Simulation summary

WC gives Y_In in L12 Pt3In [Pm-3m, No. 221] (dopant: Y, 25%) a density of states N(E) averaged over approximately E_F ± 0.4 eV of 0.670 states/eV per atom.

PBEsol+DMFT predicts that Mn2Fe2Co [R-3m] has a largest persistent d-electron local moment in the paramagnet of 0.561 μ_B, a largest instantaneous d-shell magnetic moment of 2.093 μ_B and a quasi-particle mass in units of the bare band mass of 1.744.

HISS predicts that an isolated sheet of InSb5Te9 [Cm, No. 8] (2-layer-thick film) has a calculated minimum direct band gap of 0.872 eV.

BEEF-vdW predicts that the (001) facet of K2TlVSe4 [I-42m, No. 121] (thickness t = 19.1 Å) has an electron affinity of 4.64 eV.

BEEF-vdW predicts that neutral V_Cu (next to 8 Cu and 4 Ni) in Co2Ni3Cu2 [I4mm, No. 107] (supercell size: 35 atoms, reference: pure elements) (remark: doubtful: it includes the strain energy of another functional's geometry) has an E_f of 0.91 eV.

DFT-PBEsol predicts that the (110) facet of FeCo2Pt5Ni2 [P2/m, No. 10] (thickness t = 9.2 Å) has a density of states N(E) averaged over approximately E_F ± 0.2 eV of 1.212 states/eV per atom, a spin polarisation near the Fermi level of -54.35 % and a highest spin magnetic moment among all atomic sites of 3.118 μ_B.

PBEsol+D3(BJ) predicts that the (010) surface of Cu2CdGeSe4 [Pmn21] (13.7 Å film) (remark: doubtful: it includes the strain energy of another functional's geometry) has a specific surface energy of 0.75 J/m2.

DFT-r2SCAN gives AlIn3PAsSb2 [Amm2, No. 38] a formation enthalpy of -0.29 eV atom⁻¹.